Calculated properties

| compound | space group | functional | C44 [GPa] | Poisson's ratio νH in the Hill approximation | aggregate compressional wave velocity VP [km/s] | isotropic aggregate VS [km/s] | θD^el [K] |
|---|---|---|---|---|---|---|---|
| NbTiAl10 | R-3 | PET-OMAD-S (machine-learned potential) | 84.57 | 0.213 | 7.150 | 4.317 | 565.5 |